With r2SCAN + SOC, we obtain for C12H17N4O6P (Pmn21, no. 31) a VB spin splitting of 0.00 meV and a CB spin splitting of 0.00 meV.
Calculations on the 121Sb Mössbauer spectrum of AgSbF6 (P42/mcm) with r2SCAN yield a δ(Sb) relative to InSb of 9.72 mm/s, a Sb quadrupole interaction eQV_zz of -0.69 mm/s, an electric field gradient Vzz at Sb of 1.58 ×10²¹ V/m² and a Sb-site field-gradient asymmetry parameter of 0.45.
Calculations on FeRh3Zn2 (P4/mmm, no. 123) with r2SCAN yield a total magnetic moment per atom of 0.0 μB per atom.
Calculations on SrCuThSe4 (P21/m, no. 11) with r2SCAN+rVV10 yield a mean atoms-in-molecules (AIM) charge on Sr of 1.53 e, a mean atoms-in-molecules (AIM) charge on Cu of 0.33 e, a mean atoms-in-molecules (AIM) charge on Th of 2.21 e and a mean atoms-in-molecules (AIM) charge on Se of -1.02 e.
With r2SCAN shifted to the HSE06 gap, we obtain for Li6TeO6 (R-3, no. 148) an energy at which direct absorption first reaches 1 per micrometre of 5.58 eV, a theoretical onset–gap separation (E_onset − E_gap) of 0.53 eV, an energy at which direct absorption first reaches 10 per micrometre of 6.01 eV, an α_direct at λ = 589 nm of 0.00 per μm and an ideal PCE at 0.5 μm absorber thickness (direct transitions only) of 0.0 %.
Calculations on CaCo4Zn8 (I4/mmm, no. 139) with r2SCAN yield a worst-axis resistivity scaling figure of merit ρ0 × λ of 23.4 ×10⁻¹⁶ Ω m² and a transport spin polarization of 68 %.
With r2SCAN+U, we obtain for Ba4CaU3O12 (C2/m, no. 12) an E_hull of 0.0 meV per atom and a density of 7.35 g/cm³.
Calculations on CuBr (P63/mmc, no. 194) with r2SCAN yield a mean atoms-in-molecules (AIM) charge on Cu of 0.50 e and a mean atoms-in-molecules (AIM) charge on Br of -0.50 e.
Calculations on Na2LiLaI6 (R3, no. 146) with r2SCAN+rVV10 yield an atomic volume of 38 Å3/atom.
With r2SCAN+rVV10, we obtain for K2SnS2 (P21/c, no. 14) an electric field gradient Vzz at Sn of -18.6 ×10²¹ V/m² and a Sn-site field-gradient asymmetry parameter of 0.44.
Calculations on Cs2US2Cl4 (C2/m, no. 12) with r2SCAN+rVV10 shifted to the HSE06 gap yield an energy at which direct absorption first reaches 1 per micrometre of 3.03 eV, a theoretical onset–gap separation (E_onset − E_gap) of 0.20 eV, an energy at which direct absorption first reaches 10 per micrometre of 3.12 eV, an α_direct at λ = 589 nm of 0.00 per μm and an ideal PCE at 0.5 μm absorber thickness (direct transitions only) of 4.6 %.
With r2SCAN shifted to the HSE06 gap, we obtain for Gd3Bi2O8 (Cm, no. 8) a refractive index nb at 589 nm of 1.73, a RI at 589 nm (42° from the c axis) of 2.11 and an index of refraction at 11° to the a-axis for a wavelength of 589 nm of 2.38.
Calculations on FeNi7Pd2 (P2/m) with r2SCAN yield a bare plasma frequency ωpl of 5.16 eV, a root mean square (RMS) electron velocity on the Fermi surface of 3.56 ×10⁵ m/s, a ρλ of 9.41 ×10⁻¹⁶ Ω m², a lowest plasma frequency ωp of 4.38 eV, a largest principal value of ωp of 6.13 eV and a resistivity–mean free path product along the best axis of 5.92 ×10⁻¹⁶ Ω m².
Calculations on YRh4Ge2 (Pnma, no. 62) with r2SCAN yield a number of 4p electrons per germanium atom in filled states of 2.7 and a Ge 4p-band center vs. EF (occupied states) of -4.22 eV.
With r2SCAN, we obtain for BaRhPt (Imma, no. 74) a bulk modulus B0 of 113 GPa.
With r2SCAN+rVV10, we obtain for RbPu2Br7 (Cmmm) a magnitude of the Pu spin magnetic moment with spin-orbit coupling of 4.61 μB.